Calculated properties

We ran PET-MAD-S 1.6 (machine-learned potential) on a nanosheet of In3AlGa2Se6 and found that its energy of mixing from InGaSe2 and InAlSe2 as such sheets is -2.675 meV/atom.